First-principles data

Crystal  System  Theory  Mean H–W distance (defect H to 2 W neighbours) [angstrom]  net μ_spin [μ_B]
2H-tungsten disulfide  Cl–H complex (Cl_S–H_i), 2H phase, experimental lattice parameters, -1 charge state, Cs symmetry  r2SCAN meta-GGA  1.806  1